LiV6O7 (R-3) / DFT (r2SCAN) / density 5.30 g/cm³ / energy above competing phases 22 meV/atom / cohesive energy 5.87 eV/atom / states at Fermi level 0.48 per eV per atom
Ni12Ho2As7 (P-6) / DFT (r2SCAN) / density 9.15 g/cm³ / energy above competing phases -7 meV/atom / states at Fermi level 0.52 per eV per atom
SnAu4S2F4 (P4/mnc) / r2SCAN+rVV10 / density 6.74 g/cm³ / energy above competing phases 286 meV/atom / cohesive energy 3.54 eV/atom
CuNbS2 (R3m) / optB86b-vdW / density 5.61 g/cm³ / energy above competing phases 37 meV/atom / states at Fermi level 0.04 per eV per atom